crystal & space group & system & method & result \\
\hline
scandium palladium germanide (ScPdGe) & P$\bar{6}$2m & (10$\bar{1}$1) slab & r2SCAN & surface energy 1.6 J/m2 \\
mullite-type Bi$_{2}$Ga$_{2}$Al$_{2}$O$_{9}$ & - & - & HSE06 & formation energy -2.1 eV/atom \\
aluminum titanium oxide (AlTi$_{2}$O$_{5}$) & C2/m & - & r2SCAN & density 3.88 g/cm³; energy above competing phases 32 meV/atom; cohesive energy 6.64 eV/atom; states at Fermi level 0.26 per eV per atom \\
SnSi$_{3}$O$_{8}$ & P3$_{2}$21 & - & r2SCAN, averaged at 300 K, over all directions & mean hole mass 10.10 mₑ \\